Within r²SCAN, the TiCdN₂(010) surface in Pna2₁ is found to have a surface energy of 1.7 J/m².
Within r²SCAN, from the Fermi surface, Zr₄Hf₂KAs₃Te₆ in Amm2 is found to have a mean plasma frequency of 2.25 eV.
ScLaSiO in P4/nmm was studied in r²SCAN, where its volume equals 22 Å³ per atom.
AlSi2 in I41/amd was studied in r²SCAN, where its bulk modulus equals 73 GPa.
Within r²SCAN, Re₃W₄CN₂ in P-6m2 is found to have a volume of 12 Å³ per atom.
the In₃Mg₃Pb₃Na₂KSe₁₂(101) surface in I222 was studied in r²SCAN, where its surface energy equals 0.3 J/m².
Within HSE, Co₅RbS₈ in C2/m is found to have a computed least direct gap of 1.65 eV.
Within r²SCAN, CaAs₂O₆ in P-31m is found to have an electronic permittivity by r2SCAN of 3.35.